{"formula": "Ru", "sg": "P6_3/mmc, no. 194", "case": "ordered alloy with Mn on 1 of 16 Ru sites, neutral Ru15Mn cell of symmetry P-6m2", "xc": "DFT (r2SCAN)", "remark": "good to about 1 Å³", "solute-induced change in volume ΔV per atom of manganese, referenced to the pure matrix [Å^3]": -0.3}